Calculated properties

compound & space group & functional & remark & result \\
\hline
LaNi2Al5 & Immm & DFT (r2SCAN) & - & calculated density 4.78 g/cm^3; formation energy with respect to competing phases -33 meV per atom; E$_{coh}$ per atom 4.54 eV per atom; DOS at the Fermi level 0.31 per eV per atom \\
TlCrO3 & Pnma & r²SCAN+U & - & magnetic moment per atom 0.00 μB/atom \\
cubic Sr$_{4}$Al$_{6}$O$_{13}$ (strontium aluminum oxide) & I$\bar{4}$3m & r²SCAN+rVV10 & - & volume 16.1 A^3/atom \\
orthorhombic BaHo$_{2}$NiO$_{5}$ (barium holmium nickel oxide) & Immm & PBEsol with ACBN0's U's & 4f levels left out & average p-shell U value of the most electronegative anion from the ACBN0 functional 6.3 eV \\
rhombohedral ordered Ta$_{0.5}$Nb$_{0.5}$C & R$\bar{3}$m & r²SCAN, harmonic & - & lowest Γ-point optical phonon frequency (r2SCAN, negative if imaginary) 89 1/cm; ω$_{max}$(Γ) (r2SCAN, no LO-TO splitting) 670 1/cm; lowest r2SCAN vibrational frequency among modes that double the unit cell (negative for an imaginary mode) 82 1/cm; r2SCAN most negative phonon frequency (0 if no imaginary modes) 0 1/cm; max. phonon freq. (r2SCAN) 670 1/cm; r2SCAN phonon frequency averaged over all modes 375 1/cm \\
orthorhombic NaBaLaWO$_{6}$ & Pnnn & hybrid DFT (HSE06) & - & calculated bandgap energy 4.07 eV \\
VFe & Fd-3m & DFT (r2SCAN) & - & E$_{form}$ -0.08 eV per atom \\
orthorhombic Ca$_{2}$GeO$_{4}$ (calcium orthogermanate) & Pnma & r²SCAN0 & - & ε$_{∞}$ 2.78; minimum optical phonon frequency at q = 0 72 1/cm; ω$_{max}$(Γ) with LO–TO splitting 845 1/cm \\